Simulation summary

Calculations on HCOOH(ads) → HCOO(ads) + H(ads) on Ru(10-15) with 1.2 nm⁻² of preadsorbed 2,4-dimethylpentadienyl (1.69 nm² cell, dmpd: 2,4-dimethylpentadienyl) with RPBE//rev-vdW-DF2 (remark: the clean surface's cell may differ in width) yield an energy of the transition state less that on the clean surface, both relative to the gas of -0.08 eV.
With optB88-vdW//rev-vdW-DF2, we obtain for the reaction Rh(EtCp)(cod)* → Rh(cyclo[CCH2CH2CHCHCH2CH2CH])(EtCp)* + H* on Rh(211) precovered with 7.9 NH per nm² (1.78 nm² cell, cod: 1,5-cyclooctadiene) (remark: the same calculation in rev-vdW-DF2 missed its lab check on clean surfaces' barriers; it binds differently on the clean surface) an energy of the transition state less that on the clean surface, both relative to the gas of 2.14 eV.